Simulation summary

Ti2SiGeN4O2 [P1] by DFT (PBE) → volume 15.1 Å³/atom
tetragonal Fe2AsCl [P4mm] by rev-vdW-DF2 → volume 17.7 Å³/atom